Simulation summary

Q: What does TASK give for an O vacancy with added 2 H near the interface of monoclinic HfO2(001) on amorphous SiO2 (1.5 Å into the monoclinic HfO2 from interface 1) (remark: one site in one model; the passivant doesn't stay bonded at the defect; includes a wider rearrangement of the stack; its depth differs with its charge; the same calculation in HSE06 missed its lab check)?
A: The transition level above valence band of monoclinic HfO2 (+4/+2) is 1.84 eV.